Compound, Symmetry, System, Theory, Remark, Result
LaCl3(10-10) slab, -, "reaction La* + 3 Cl* + NH3(g) → La vacancy + LaCl2(NH2)(g) + HCl(g) at a top La atom (originally bonded to 8 Cl), simulation cell with a 1.96 nm² cross-section parallel to the surface", HSE06-D3(BJ)//r²SCAN+rVV10, r2SCAN+rVV10 missed its lab check on which materials etch, overall energy of reaction per atom etched 6.46 eV
"hydroxylated α-cristobalite SiO2(101) (single silanols, 4.9 OH/nm²)", -, "band of the bend of OH bonded to Si (the lower in wavenumber of 2 such; one mode per cell) at the reacting site after the step Hf-O-H* + InMe3 → Hf-O-InMe2* + CH4 (earlier: HfCl4 binds at O-H and loses Cl as HCl, then H2O replaces the grafted group's Cl with OH, releasing HCl (three times)), cell covering 1.6 square nanometres", PBEsol, "not checked against measurements; noisy force constants; the product may have lower forms; rough, from few k-points", "absolute IR intensity A per cell (E ∥ surface, both directions summed) 30 km/mol"
"H3O⁺-driven hydrolytic Si–O bond breaking in aqueous solution for Si(CH2OH)(OH)2–OSiH3, a cluster model of a low-k film or silane monolayer", -, "associative pathway, 3 additional explicit waters, etchant concentration 1 mol/L", r²SCAN-D4/SMD//B3LYP-D4, "this method missed its lab check; the change with temperature is unreliable; probably too high, as the hydronium must stay beside the bond", log10 of the pseudo-first-order Eyring rate constant per bond in s⁻¹ at 80 °C and 1 mol/L etchant -0.1; log10 of the pseudo-first-order Eyring rate constant per bond in s⁻¹ at 160 °C and 1 mol/L etchant 0.4
Ga vacancy near the pseudomorphic Al0.25Ga0.75N/GaN(0001) interface, -, "4.2 Å into the GaN from interface 2, the N face, (000-1), of GaN against Al0.25Ga0.75N, at a site bonded to 4 N, Fermi level at the VBM of GaN, against α-Ga", HSE06, one site in one model; a broken-symmetry spin state; a hybrid's energy for a metal is a doubtful reference; not checked against measurements, E_f (q = +1) 7.14 eV
Ta (elemental tantalum), "Im-3m, No. 229", "free-standing wire, 2.04 nm across and running along [100],, 60 atoms per period", r2SCAN, not checked against measurements, "per-atom excess energy E_exc vs. bulk (0 K) 0.598 eV atom⁻¹; energy relative to bulk, normalised to the nominal surface area (T = 0 K) 2.71 J/m2"
"TiO2:Zn,W (rutile, 1 Zn_Ti + 1 W_Ti in 16 f.u.)", -, "most stable configuration found, relaxed to zero stress, Fmm2, undistorted rutile cell axes a ≤ b", r²SCAN+rVV10, not checked against measurements, lattice parameter along the a axis 4.598 Å; unit cell parameter b 4.598 Å; lattice parameter c 2.959 Å; cell volume divided by the number of formula units 31.28 Å3; largest absolute difference between a cell angle and 90° 0.3 degrees
α-Ga2O3 (R-3c) with Sn on 3.12% of the Ga sites (1.3×10²¹ cm⁻³), -, "periodic array of neutral dopants, at the undoped r2SCAN lattice, no spin-orbit coupling", TASK on r²SCAN geometries, not checked against measurements, "change in VBM energy due to doping, with the host atom cores as reference -0.053 eV; spectral weight retained by the valence band edge 98 %; Sn share of the VB edge 0.1 %; CBM shift upon doping, with host-core alignment -0.165 eV; fraction of spectral weight preserved at the conduction band edge 98 %; percentage contribution of tin to the conduction band minimum (CBM) 4.7 %"
adlayer of atomic Al on Al/Cu-terminated θ-CuAl2(101), -, 1.41 nm² of surface per periodic cell, optB88-vdW//rev-vdW-DF2, not checked against measurements; at best metastable in rev-vdW-DF2, "adlayer formation energy per adsorbate at 17.1/nm², with bulk Al as the reference state 0.01 eV"